{"compound": "potassium zinc phosphide KZn4P3", "space_group": "R-3m, #166", "system": "Hg atom occupying a Zn lattice site (4-fold site), 1-in-16 replacement", "method": "HSE06", "remark": "doubtful: it includes the strain energy of another functional's geometry", "substitutional energy [eV]": 0.93}
{"compound": "yttrium scandium indium nitride Y2ScInN4", "space_group": "Pmm2, #25", "system": "C atom occupying a N lattice site (next to 3 In, 2 Sc and 1 Y), 1-in-16 replacement", "method": "PBEsol", "substitutional energy [eV]": 3.41}
{"compound": "calcium platinum gallium silicide Ca2Pt4GaSi3", "space_group": "C222, #21", "system": "As atom occupying a Si lattice site (5-fold site), 1-in-9 replacement", "method": "SevenNet-l3i5 (machine-learned potential)", "substitutional energy [eV]": 0.43}
{"compound": "Ba2VS4", "space_group": "P21/m", "system": "Nb substituting for V, 1 in 4", "method": "HSE06", "substitutional energy [eV]": -0.04}
{"compound": "δ-Al3Ni2", "system": "Co atom occupying a Ni lattice site, 1-in-18 replacement", "method": "mBEEF", "remark": "doubtful: it includes the strain energy of another functional's geometry", "substitutional energy [eV]": 0.45}
{"compound": "Co4Si5", "space_group": "P21/m", "system": "Fe substituting for Co (site 1 of 4), 1 in 16", "method": "r2SCAN+rVV10", "substitutional energy [eV]": 0.84}
{"compound": "iron fluoride FeF3", "space_group": "I41/amd, #141", "system": "Ru atom occupying a Fe lattice site, 1-in-8 replacement", "method": "r²SCAN", "substitutional energy [eV]": 3.08}
{"compound": "Hf2S3Se", "system": "Te substituting for Se in a sheet, 1 in 6", "method": "PET-MAD-S 1.6 (machine-learned potential)", "substitutional energy [eV]": 0.85}
{"compound": "potassium tantalum tin oxide K2TaSnO6", "space_group": "Fm-3m, #225", "system": "In atom occupying a Sn lattice site, 1-in-4 replacement", "method": "vdW-DF-cx", "remark": "doubtful: it includes the strain energy of another functional's geometry", "substitutional energy [eV]": 2.00}
{"compound": "Mg3BN3", "space_group": "P4/mmm, #123", "system": "P atom occupying a B lattice site, 1-in-8 replacement", "method": "r²SCAN", "substitutional energy [eV]": 2.24}
{"compound": "Ta2RhAl3 intermetallic", "space_group": "P63/mmc, #194", "system": "Nb atom occupying a Ta lattice site, 1-in-12 replacement", "method": "SevenNet-0 (machine-learned potential)", "substitutional energy [eV]": -0.11}
{"compound": "ordered Cs0.6Li0.4Br", "space_group": "Cm, #8", "system": "I atom occupying a Br lattice site (3-fold site), 1-in-15 replacement", "method": "BEEF-vdW", "remark": "doubtful: it includes the strain energy of another functional's geometry", "substitutional energy [eV]": 0.70}
{"compound": "silver copper chloride AgCu2Cl4", "space_group": "P-42m, #111", "system": "Hg atom occupying a Cu lattice site, 1-in-8 replacement", "method": "PBEsol", "substitutional energy [eV]": -0.07}
{"compound": "calcium tin oxide Ca2SnO4", "space_group": "Pbam, #55", "system": "Ag atom occupying a Ca lattice site, 1-in-8 replacement", "method": "PBEsol", "substitutional energy [eV]": 6.69}
{"compound": "wurtzstannite Cu2ZnSnS4", "system": "I atom occupying a S lattice site (site 3 of 3), 1-in-16 replacement", "method": "SOGGA", "remark": "doubtful: it includes the strain energy of another functional's geometry", "substitutional energy [eV]": 1.07}
{"compound": "Ga2Se2Te", "space_group": "I41md, #109", "system": "Ge atom occupying a Se lattice site, 1-in-16 replacement", "method": "r2SCAN+SOC", "remark": "doubtful: it includes the strain energy of another functional's geometry", "substitutional energy [eV]": 2.39}
{"compound": "cesium rubidium gold phosphide CsRbAuP", "space_group": "P21/m, #11", "system": "Ba atom occupying a Rb lattice site, 1-in-8 replacement", "method": "PBEsol", "remark": "doubtful", "substitutional energy [eV]": -0.22}
{"compound": "Ga5Al3As8", "space_group": "R3m", "system": "Pb substituting for Al (site 2 of 3), 1 in 9", "method": "r²SCAN", "substitutional energy [eV]": 2.31}
{"compound": "AuCu2Zn intermetallic", "space_group": "Pmm2, #25", "system": "In atom occupying a Zn lattice site, 1-in-8 replacement", "method": "HSE06", "substitutional energy [eV]": 0.34}
{"compound": "beta-As2Te3", "system": "Ir atom occupying a Te lattice site (6-fold site), 1-in-21 replacement", "method": "LDA", "remark": "doubtful: it includes the strain energy of another functional's geometry", "substitutional energy [eV]": 0.71}
{"compound": "A15 V3Ir", "system": "Ni atom occupying an Ir lattice site, 1-in-8 replacement", "method": "r2SCAN+rVV10", "substitutional energy [eV]": 1.69}
{"compound": "MgAg2InF7", "space_group": "Imma", "system": "Ti substituting for In, 1 in 4", "method": "PBEsol", "remark": "doubtful", "substitutional energy [eV]": -3.67}
{"compound": "AgZn2AlSe4", "space_group": "I-42m", "system": "Ga substituting for Al, 1 in 5", "method": "r2SCAN-L", "remark": "doubtful: it includes the strain energy of another functional's geometry", "substitutional energy [eV]": 0.79}
{"compound": "Mg2Cd2S3Se", "space_group": "P3m1, #156", "system": "In atom occupying a Cd lattice site (next to 1 S and 3 Se), 1-in-8 replacement", "method": "HSE06", "remark": "doubtful: it includes the strain energy of another functional's geometry", "substitutional energy [eV]": 1.39}